- layered hexagonal ZnO, held flat, coherent with the wurtzite (0001) plane under +1% biaxial strain: HSE06 on r²SCAN+rVV10 geometries (remark: not checked against measurements) top of the valence band relative to that in the wurtzite film after aligning at the anion sites 0.15 eV, CBM relative to the wurtzite film's CBM (anion-aligned) 0.44 eV
- planar-constrained hexagonal h-ZnO with 66.7% of the cations replaced by Mg, film constrained in plane to the (0001) net of the wurtzite phase, equibiaxial strain 0%, alloy modeled by one Mg32Zn16O48 SQS: HSE06 on r²SCAN+rVV10 geometries (remark: not checked against measurements) top of the valence band relative to that in the wurtzite film after aligning at the anion sites 0.43 eV, CBM relative to the wurtzite film's CBM (anion-aligned) 0.66 eV
- planar-constrained hexagonal h-GaN with 41.7% of the cations replaced by Sc, film constrained in plane to the (0001) net of the wurtzite phase, equibiaxial strain -1%, alloy modeled by one Ga28Sc20N48 SQS: HSE06 on r²SCAN+rVV10 geometries (remark: not checked against measurements) top of the valence band relative to that in the wurtzite film after aligning at the anion sites 0.96 eV, CBM relative to the wurtzite film's CBM (anion-aligned) 0.11 eV
- planar-constrained hexagonal h-Al0.75Sc0.25N with 16.7% of the cations replaced by Y, film constrained in plane to the (0001) net of the wurtzite phase, equibiaxial strain +2%, alloy modeled by one Al28Sc12Y8N48 SQS: HSE06 on r²SCAN+rVV10 geometries (remark: not checked against measurements) top of the valence band relative to that in the wurtzite film after aligning at the anion sites 0.99 eV, CBM relative to the wurtzite film's CBM (anion-aligned) -0.50 eV
- planar-constrained hexagonal h-GaN with 33.3% of the cations replaced by In, film constrained in plane to the (0001) net of the wurtzite phase, equibiaxial strain -1%, alloy modeled by one Ga32In16N48 SQS: HSE06 on r²SCAN+rVV10 geometries (remark: not checked against measurements) top of the valence band relative to that in the wurtzite film after aligning at the anion sites -0.26 eV, CBM relative to the wurtzite film's CBM (anion-aligned) 0.08 eV
- layered hexagonal (held flat) AlN with Ca on 8.33% of the cation sites and Si on 8.33% of the cation sites, clamped to the wurtzite phase's (0001) plane at -1% biaxial strain, one quasi-random Al40Ca4Si4N48 cell: HSE06 on r²SCAN+rVV10 geometries (remark: not checked against measurements) top of the valence band relative to that in the wurtzite film after aligning at the anion sites 0.77 eV, CBM relative to the wurtzite film's CBM (anion-aligned) 0.57 eV
- layered hexagonal (held flat) Al0.67Sc0.33N with B on 8.33% of the cation sites, clamped to the wurtzite phase's (0001) plane at +1% biaxial strain, one quasi-random Al28Sc16B4N48 cell: HSE06 on r²SCAN+rVV10 geometries (remark: not checked against measurements) top of the valence band relative to that in the wurtzite film after aligning at the anion sites 0.61 eV, CBM relative to the wurtzite film's CBM (anion-aligned) -0.27 eV
- planar-constrained hexagonal h-Al0.67Sc0.33N with 8.33% of the cations replaced by Ga, film constrained in plane to the (0001) net of the wurtzite phase, equibiaxial strain -3%, alloy modeled by one Al28Sc16Ga4N48 SQS: HSE06 on r²SCAN+rVV10 geometries (remark: not checked against measurements) top of the valence band relative to that in the wurtzite film after aligning at the anion sites 1.41 eV, CBM relative to the wurtzite film's CBM (anion-aligned) -0.53 eV